Computed values

1. low-density a-InGaZnO4 (ρ = 5.53 g/cm³), O atom (bonded to 1 In, 1 Ga and 2 Zn; 3.83 Å from the defect) at an O vacancy holding one H (charge -1; as H on metal; the missing O was bonded to 3 In and 1 Zn; nearest metals In at 1.7 Å, Zn at 2.0 Å, In at 2.5 Å, In at 2.7 Å and In at 2.8 Å): HSE06 on r2SCAN geometries (remark: such values missed their lab check; a learned potential made the glass; it may ionize in a larger cell; metals trap two of the electrons, and in HSE06 such forms are almost never as stable as charge +1) quadrupole coupling C_Q of ¹⁷O 2.38 MHz